We ran TASK on H_i near the Al2O3/InAs(001) interface with In termination (7.1 Å into the InAs from interface 1, the upper cation-terminated (001) face of InAs against Al2O3, bonded to 1 As at charge +1, bonded to 1 In at charge -1) (remark: one site in one model; shallow levels aren't counted) and found that its lowest-energy charge state over the entire InAs bandgap is 1 e.